Simulation summary

[r2SCAN ΔSCF] α-Al2O3 (R-3c), Va_O–H_i center, charge -1, atom: Al with 1 H at 1.78 Å and 4 O at 1.92 to 2.14 Å, 1.4 Å from the defect (remark: such values missed their lab check, which had only other elements): core-level Al 2p binding-energy shift (relative to the perfect crystal) = -1.22 eV, initial-state part of the Al 2p shift (relative to the perfect crystal) = -0.57 eV, final-state (screening) part of the Al 2p shift (relative to the perfect crystal) = -0.65 eV
[r2SCAN ΔSCF] w-AlN, C_N–H_i center, charge 0, atom: Al with 3 N at 1.89 to 1.90 Å and 1 C at 1.94 Å, 1.9 Å from the defect (remark: such values missed their lab check, which had only other elements): core-level Al 2p binding-energy shift (relative to the perfect crystal) = 0.10 eV, initial-state part of the Al 2p shift (relative to the perfect crystal) = 0.16 eV, final-state (screening) part of the Al 2p shift (relative to the perfect crystal) = -0.06 eV